amorphous InGaZnO4 of low density (5.53 g/cm³), O atom (bonded to 1 In, 1 Ga and 2 Zn; 3.10 Å from the defect) at interstitial H (charge -1; as a hydroxyl; nearest metals Ga at 2.4 Å, Zn at 2.5 Å, In at 3.1 Å, Ga at 3.4 Å and Zn at 3.6 Å) by r²SCAN (remark: such values missed their lab check; a learned potential made the glass; metals trap two of the electrons, and in HSE06 such forms are almost never as stable as charge +1; includes a lasting rearrangement of the glass) -> nuclear quadrupole coupling constant C_Q of ¹⁷O 4.12 MHz, EFG asymmetry parameter η 0.55
In-Ga-Zn oxide (amorphous, 4:2:3 metal atomic ratio), O atom (neighbours Ga at 1.87 Å (which has 4 O), In at 2.13 Å (4 O), In at 2.28 Å (6 O), In at 2.40 Å (6 O); H at 2.15 Å; 2.15 Å from the defect) at an O vacancy holding one H (charge -1; as H on metal; the missing O was bonded to 2 In and 2 Ga; nearest metals In at 1.5 Å, Zn at 1.7 Å, In at 2.3 Å, Ga at 2.8 Å and Ga at 3.7 Å) by LAK on r²SCAN geometries (remark: such values missed their lab check; a learned potential made the glass; metals trap two of the electrons, and in HSE06 such forms are almost never as stable as charge +1) -> nuclear quadrupole coupling constant C_Q of ¹⁷O 3.20 MHz, EFG asymmetry parameter η 0.89
In-Ga-Zn oxide (amorphous, 2:1:1 metal atomic ratio), O atom (bonded to 3 In and 1 Zn at 1.89 to 2.19 Å), pristine structure from quench run 7 by LAK on r²SCAN geometries (remark: such values missed their lab check; a learned potential made the glass) -> nuclear quadrupole coupling constant C_Q of ¹⁷O 1.47 MHz
In-Ga-Zn oxide (amorphous, 1:3:6 metal atomic ratio), O atom (bonded to 3 Zn; 2.81 Å from the defect) at an O vacancy holding two H (charge 0; as two H on metals; the missing O was bonded to 1 In, 1 Ga and 1 Zn; nearest metals Ga at 2.2 Å, Zn at 2.2 Å, In at 2.3 Å, Zn at 3.3 Å and Zn at 3.5 Å) by HSE06 on r²SCAN geometries (remark: such values missed their lab check; a learned potential made the glass) -> nuclear quadrupole coupling constant C_Q of ¹⁷O 4.79 MHz
a-Ga-Zn-O (cation ratio Ga:Zn = 2:1), O atom (bonded to 1 Ga and 2 Zn; 3.73 Å from the defect) at an O vacancy holding two H (charge +2; as one H on metal and a hydroxyl; the missing O was bonded to 3 Ga; nearest metals Ga at 1.6 Å, Ga at 2.0 Å, Ga at 2.7 Å, Ga at 3.4 Å and Ga at 3.4 Å) by HSE06 on r²SCAN geometries (remark: such values missed their lab check; a learned potential made the glass; includes a lasting rearrangement of the glass) -> nuclear quadrupole coupling constant C_Q of ¹⁷O 5.24 MHz
a-In-Ga-O (cation ratio In:Ga = 1:2), O atom (bonded to 2 In and 1 Ga; to 2 In and 2 Ga without the defect; 3.71 Å from the defect) at an O vacancy holding one H (charge -1; as H on metal; the missing O was bonded to 2 In and 1 Ga; nearest metals Ga at 1.5 Å, In at 2.0 Å, In at 2.4 Å, Ga at 3.0 Å and Ga at 3.4 Å) by HSE06 on r²SCAN geometries (remark: such values missed their lab check; a learned potential made the glass; metals trap two of the electrons, and in HSE06 such forms are almost never as stable as charge +1) -> nuclear quadrupole coupling constant C_Q of ¹⁷O 4.75 MHz